With DFT-r2SCAN, we obtain for BaMgAlSn2 [I-4m2] a density of states at the Fermi level of 0.41 per eV per atom.